DFT results

According to r2SCAN, the HfNi$_{2}$Te$_{3}$ (001) surface (C2/m, monoclinic) (t$_{film}$ = 7.1 Å) has a work function of 4.77 eV. At the PBEsol level, the FeCo$_{3}$Ni$_{4}$ (11$\bar{2}$0) surface (R3m, rhombohedral) (t$_{film}$ = 6.1 Å) shows a work function of 4.52 eV. According to r2SCAN, the (001) surface of TaAl6 (I4/mmm) (14.3 Å film) has a work function of 4.43 eV. At the PBEsol level, the (110) surface of Y4AuAl3 (P4/mmm) (10.1 Å film) shows a work function of 3.47 eV. At the TM level, a free-standing 2D crystal of Hf$_{3}$Ti$_{2}$Se$_{10}$ shows a work function of 5.26 eV. At the r2SCAN level, the AgInBi (100) surface (Immm, orthorhombic) (t$_{film}$ = 6.2 Å) shows a work function of 3.83 eV. According to PBEsol+U+SOC, the Gd$_{2}$AgZn (110) surface (P4/mmm, tetragonal) (t$_{film}$ = 10.1 Å) has a work function of 3.28 eV. According to r2SCAN, the (010) surface of AuCuF6 (P21/c) (13.8 Å film) has a work function of 8.66 eV. According to PBEsol, the (100) surface of Ti2W2CN (I-4m2) (4.2 Å film) has a work function of 3.98 eV. According to PBEsol, a $\mathrm{Fe_{Mn}}$ center in a sheet of Mn$_{2}$CoO$_{6}$ (1 of 8 replaced) has a work function of 7.36 eV. At the r2SCAN level, the (010) surface of RuBiSb (P21/c) (10.2 Å film) shows a work function of 4.56 eV. At the rVV10 level, a sheet of Ge2Te3 (P-31m) (1 layer) shows a work function of 5.22 eV. At the PBEsol level, the Pt$_{3}$In$_{8}$Ga (111) surface (Pm$\bar{3}$m, cubic) (t$_{film}$ = 11.1 Å) shows a work function of 4.14 eV. At the PBEsol level, the Ti$_{6}$WO$_{12}$ (11$\bar{2}$0) surface (R$\bar{3}$, rhombohedral) (t$_{film}$ = 9.0 Å) shows a work function of 3.67 eV. At the r2SCAN level, a slab cut parallel to the (100) plane of Y$_{2}$Pd$_{2}$In (around 8 angstroms thick, outermost palladium swapped out for copper) shows a work function of 3.32 eV. At the HLE17 level, the (100) surface of TaNb3Ti2C6 (C2/m) (9.3 Å film) shows a work function of 4.42 eV. At the HSE06 level, the Sc$_{2}$Ru$_{3}$In (100) surface (Cmmm, orthorhombic) (t$_{film}$ = 4.4 Å) shows a work function of 3.81 eV. At the r²SCAN+SOC level, the (10-10) surface of La3Rh2In3 (P-62m) (19.8 Å film) shows a work function of 2.54 eV. According to TM, the TaRh (001) surface (P2/m, monoclinic) (t$_{film}$ = 11.3 Å) has a work function of 4.54 eV. According to r2SCAN, the HfNi$_{2}$Ga (110) surface (Fm$\bar{3}$m, cubic) (t$_{film}$ = 8.5 Å) has a work function of 4.08 eV. At the HSE06 level, the Sr$_{4}$CaZn (110) surface (P4/mmm, tetragonal) (t$_{film}$ = 11.1 Å) shows a work function of 2.65 eV. At the PBEsol level, the ScMn$_{4}$P$_{2}$ (100) surface (P4$_{2}$/mnm, tetragonal) (t$_{film}$ = 13.5 Å) (remark: doubtful) shows a work function of 4.86 eV. According to r²SCAN+SOC, the (110) surface of CaHf4Zn5 (P4/mmm) (9.4 Å film) has a work function of 3.91 eV. According to HSE06, a slab cut parallel to the (100) plane of Mn$_{2}$AlSi (roughly 8 angstroms thick, using the ordered phase's crystallographic axes) (remark: doubtful) has a work function of 4.33 eV.